DFT results

YSc2Au (space group Immm, orthorhombic); r2SCAN; N(EF) including spin-orbit coupling: 0.83 per eV per atom
ordered Hf0.125Zr0.875 (space group Immm, orthorhombic); r2SCAN; N(EF) including spin-orbit coupling: 1.01 per eV per atom; cohesion energy calculated with SO coupling: 5.62 eV atom⁻¹